TiN (Fm-3m), Ca impurity, chemical-potential range limited by precipitation of the pure elements or by vacancies forming spontaneously, without other compounds as competing phases by r2SCAN (remark: this method missed its lab check) => equilibrium activation energy of diffusion by Ti vacancies, from its most stable site (Ti-rich) 5.89 eV, equilibrium activation energy of diffusion by Ti vacancies, from its most stable site (N-rich) 3.68 eV
TiSi2 (Cmcm), Os impurity, chemical-potential range limited by precipitation of the pure elements or by vacancies forming spontaneously, without other compounds as competing phases by r2SCAN (remark: this method missed its lab check; this route is in doubt) => equilibrium activation energy of diffusion by Ti vacancies, from its most stable site (Ti-rich) 9.61 eV, equilibrium activation energy of diffusion by Ti vacancies, from its most stable site (Si-rich) 6.08 eV
RuTi (Pm-3m), dissolved Y, rich limits set by the pure elements or spontaneous vacancies, ignoring other compounds by r2SCAN (remark: this method missed its lab check; this route is in doubt) => equilibrium activation energy of diffusion by Ti vacancies, from its most stable site (Ru-rich) 4.57 eV, equilibrium activation energy of diffusion by Ti vacancies, from its most stable site (Ti-rich) 6.27 eV
TiB2 (P6/mmm), dissolved Fe, rich limits set by the pure elements or spontaneous vacancies, ignoring other compounds by PBEsol on r2SCAN geometries (remark: the same calculation in r2SCAN missed its lab check; may not be converged with the cell's size; this route is in doubt) => equilibrium activation energy of diffusion by Ti vacancies, from its most stable site (Ti-rich) 11.43 eV, equilibrium activation energy of diffusion by Ti vacancies, from its most stable site (B-rich) 7.44 eV
TiSi (Pnma), dissolved Co, rich limits set by the pure elements or spontaneous vacancies, ignoring other compounds by RPBE on r2SCAN geometries (remark: the same calculation in r2SCAN missed its lab check) => equilibrium activation energy of diffusion by Ti vacancies, from its most stable site (Ti-rich) 8.40 eV, equilibrium activation energy of diffusion by Si vacancies, from its most stable site (Ti-rich) 3.45 eV, equilibrium activation energy of diffusion by Ti vacancies, from its most stable site (Si-rich) 4.24 eV, equilibrium activation energy of diffusion by Si vacancies, from its most stable site (Si-rich) 5.21 eV
Ti2N (P42/mnm), dissolved Cr, rich limits set by the pure elements or spontaneous vacancies, ignoring other compounds by r2SCAN (remark: this method missed its lab check) => equilibrium activation energy of diffusion by Ti vacancies, from its most stable site (Ti-rich) 5.94 eV, equilibrium activation energy of diffusion by Ti vacancies, from its most stable site (N-rich) 3.74 eV
TiC (Fm-3m), dissolved Os, rich limits set by the pure elements or spontaneous vacancies, ignoring other compounds by RPBE on r2SCAN geometries (remark: the same calculation in r2SCAN missed its lab check; this route is in doubt) => equilibrium activation energy of diffusion by Ti vacancies, from its most stable site (Ti-rich) 9.29 eV, equilibrium activation energy of diffusion by C vacancies, from its most stable site (Ti-rich) 5.31 eV, equilibrium activation energy of diffusion by Ti vacancies, from its most stable site (C-rich) 8.79 eV, equilibrium activation energy of diffusion by C vacancies, from its most stable site (C-rich) 6.81 eV